Computed values

formula; system; method; remark; result
clean m-ZrO2(-111); Xe atom (bonded to Zr of the surface) of reacted XeF2 (split into Xe (on Zr) and 2 × F (on Zr)), 0.75 nm⁻² coverage; HSE06 ΔSCF on r2SCAN+rVV10 geometries; "its lab check passed, but had no case like this; other products may be lower"; Xe 3d5/2 XPS binding energy referred to the vacuum level of the surface before adsorption and calibrated to a single measured peak 675.71 eV
bare CoSi2(111), ending in a Si-Co-Si trilayer; Xe atom (no bond to the surface) of reacted XeF2 (split into Xe (with no bond to the surface) and 2 × F (on Si)), coverage 0.91 per nm²; r2SCAN ΔSCF on r2SCAN+rVV10 geometries; "its lab check passed, but had no case like this; other products may be lower"; Xe 3d5/2 BE (vs. EF, one-point calibration to experiment) 669.67 eV
gaseous xenon difluoride (XeF2); Xe atom (bonded to 2 F), isolated molecular species; PBEsol ΔSCF on r2SCAN+rVV10 geometries; its lab check passed, but lacked some of these elements; xenon 3d5/2 ionisation energy referred to the vacuum level and calibrated against one measured line 679.48 eV
a-Al2O3 (7.2 OH/nm²); Xe atom (no bond to the surface) of reacted XeF2 (split into Xe (with no bond to the surface) and 2 × F (on Al)), 0.90 nm⁻² coverage; HSE06 ΔSCF on r2SCAN+rVV10 geometries; "its lab check passed, but had no case like this; one small patch, and a learned potential made the glass; the surface is metastable, as it has a lower form; other products may be lower"; Xe 3d5/2 XPS binding energy referred to the vacuum level of the surface before adsorption and calibrated to a single measured peak 675.71 eV
(3NH2 + NH3)/AlN(0001) with one adsorbate on each top-layer Al; Xe atom (no bond to the surface) of reacted XeF2 (split into Xe (with no bond to the surface), F (with no bond to the surface) and F (on Al)), 1.00 nm⁻² coverage; HSE06 ΔSCF on r2SCAN+rVV10 geometries; "its lab check passed, but had no case like this; the slab has an unscreened polarization field; the slab's own field lowers the top's lines by roughly 0.55 eV against the substrate's; other products may be lower"; Xe 3d5/2 XPS binding energy referred to the vacuum level of the surface before adsorption and calibrated to a single measured peak 674.61 eV
Si(100)-(2×1), with one H on each dimer atom; Xe atom (no bond to the surface) of reacted XeF2 (split into Xe (with no bond to the surface) and 2 × F (on Si)), coverage 0.85 per nm²; HSE06 ΔSCF on r2SCAN+rVV10 geometries; "its lab check passed, but had no case like this; other products may be lower"; Xe 3d5/2 XPS binding energy referred to the vacuum level of the surface before adsorption and calibrated to a single measured peak 675.13 eV